Computed values

According to optB88-vdW//rev-vdW-DF2, the reaction MoH2Cp2* → MoH2(cyclo[CCHCHCHCH])(Cp)* + H* on Mo(110) precovered with 4.6 NH per nm² (1.75 nm² cell) (remark: the same calculation in rev-vdW-DF2 missed its lab check on clean surfaces' barriers; the barrier may be too high, as the path starts above the reactants' lowest state) has a saddle-point energy with respect to the gaseous reactant of -2.50 eV.
At the RPBE//rev-vdW-DF2 level, the HCOOH* → CHOH* + O* step on the (10-15) facet of Ru precovered with 0.6 p-cymene per nm² (1.69 nm² cell, cymene: p-cymene) (remark: the barrier may be far too high, as the path may not begin at the reactant's lowest pose; the search may have missed a lower arrangement of the layer; any barrier to entering the layer is left out) shows a saddle-point energy with respect to the gaseous reactant of 0.39 eV.